First-principles data

r2SCAN meta-GGA predicts that ErK3O6Tb2 (C2/m) has a m_e* (17° from [10−1]) of 0.68 m_e and an effective mass of electrons in the plane perpendicular to that direction of 0.67 m_e.